Computed values

## Al6Fe (Cmcm), Sc substitutional on Al (site 2 of 3), 1 in 24
r2SCAN+SOC results
density of states within about 0.4 eV of the Fermi level: 0.316 states/eV per atom